Simulation summary

According to r2SCAN meta-GGA, Ti3W10C13 in P63/mmc has a crystal density of 13.31 g/cm^3, a signed distance to the hull of all other phases (positive above) of -5 meV atom⁻¹, a cohesion energy of 7.79 eV atom⁻¹ and a total density of states (TDOS) at EF of 0.13 per eV per atom. At the HSE06 hybrid DFT level, C39Si40 in I-4, No. 82 shows a crystal density of 3.22 g/cm^3 and a signed distance to the hull of all other phases (positive above) of 54 meV atom⁻¹. According to r2SCAN meta-GGA, Mg4Ir7As6 in Im-3m has a crystal density of 11.76 g/cm^3, a signed distance to the hull of all other phases (positive above) of 6 meV atom⁻¹, a cohesion energy of 4.85 eV atom⁻¹ and a total density of states (TDOS) at EF of 0.35 per eV per atom. According to r2SCAN meta-GGA, Al6Ba4O13 in I-43m, No. 217 has a crystal density of 3.77 g/cm^3, a signed distance to the hull of all other phases (positive above) of 27 meV atom⁻¹ and a cohesion energy of 6.16 eV atom⁻¹.